{"formula": "Mg2ZnTe3", "sg": "Cc", "xc": "derived from AMSET without the carriers' screening of phonons (r2SCAN's bands fitted to HSE06's, with spin-orbit coupling), and from the phonons' Boltzmann equation (r2SCAN+rVV10)", "peak figure of merit with electrons at 300 K for the calculated lattice": 0.0084}
{"formula": "ordered Hg0.2Cd0.8Te", "sg": "R3m", "xc": "derived from AMSET without the carriers' screening of phonons (r2SCAN's bands fitted to HSE06's, with spin-orbit coupling), and from the phonons' Boltzmann equation (r2SCAN+rVV10)", "peak figure of merit with electrons at 300 K for the calculated lattice": 0.0634}
{"formula": "Cu2ZnGeTe2S2", "sg": "P1", "case": "temperature: 300", "xc": "derived from AMSET without the carriers' screening of phonons (r2SCAN's bands fitted to HSE06's, with spin-orbit coupling), and from the phonons' Boltzmann equation (r2SCAN)", "peak figure of merit with electrons at 300 K for the calculated lattice": 0.0805}
{"formula": "cadmoselite (CdSe)", "xc": "derived from AMSET without the carriers' screening of phonons (r2SCAN's bands fitted to HSE06's, with spin-orbit coupling), and from the phonons' Boltzmann equation (r2SCAN)", "peak figure of merit with electrons at 300 K for the calculated lattice": 0.011}
{"formula": "Ba3CeTe7", "sg": "Imm2", "xc": "derived from AMSET without the carriers' screening of phonons (r2SCAN's bands fitted to HSE06's, with spin-orbit coupling), and from the phonons' Boltzmann equation (r2SCAN+rVV10)", "peak figure of merit with electrons at 300 K for the calculated lattice": 0.4732}
{"formula": "chalcopyrite CdSiAs2", "xc": "derived from AMSET without the carriers' screening of phonons (r2SCAN's bands fitted to HSE06's, with spin-orbit coupling), and from the phonons' Boltzmann equation (r2SCAN)", "peak figure of merit with electrons at 300 K for the calculated lattice": 0.0309}
{"formula": "YSc2N3", "sg": "P-3m1", "xc": "derived from AMSET without the carriers' screening of phonons (r2SCAN's bands fitted to HSE06's, with spin-orbit coupling), and from the phonons' Boltzmann equation (r2SCAN)", "peak figure of merit with electrons at 300 K for the calculated lattice": 0.05}
{"formula": "Cd4BeIn2Te8", "sg": "I-4m2", "case": "temperature: 300", "xc": "derived from AMSET without the carriers' screening of phonons (r2SCAN's bands fitted to HSE06's, with spin-orbit coupling), and from the phonons' Boltzmann equation (r2SCAN+rVV10)", "peak figure of merit with electrons at 300 K for the calculated lattice": 0.063}
{"formula": "kesterite Cu2ZnSiS4", "sg": "I-4", "xc": "derived from AMSET without the carriers' screening of phonons (r2SCAN's bands fitted to HSE06's, with spin-orbit coupling), and from the phonons' Boltzmann equation (r2SCAN+rVV10)", "peak figure of merit with electrons at 300 K for the calculated lattice": 0.0226}
{"formula": "CsLaZnTe3", "sg": "Cmcm", "xc": "derived from AMSET without the carriers' screening of phonons (r2SCAN's bands fitted to HSE06's, with spin-orbit coupling), and from the phonons' Boltzmann equation (r2SCAN+rVV10)", "peak figure of merit with electrons at 300 K for the calculated lattice": 0.109}
{"formula": "Bi2ScSe4Cl", "sg": "C2/m", "xc": "derived from AMSET without the carriers' screening of phonons (r2SCAN's bands fitted to HSE06's, with spin-orbit coupling), and from the phonons' Boltzmann equation (r2SCAN+rVV10)", "peak figure of merit with electrons at 300 K for the calculated lattice": 0.0484}
{"formula": "BiInTe", "sg": "Pnma", "xc": "derived from AMSET without the carriers' screening of phonons (r2SCAN's bands fitted to HSE06's, with spin-orbit coupling), and from the phonons' Boltzmann equation (r2SCAN+rVV10)", "peak figure of merit with electrons at 300 K for the calculated lattice": 0.163}